Computed values

DFT-r2SCAN gives Na migration by the interstitial mechanism in TaC (Fm-3m) (remark: not checked against measurements) a barrier to long-range 3D migration of 0.93 eV and a solution energy at the highest saddle point, relative to bulk Na of 11.88 eV.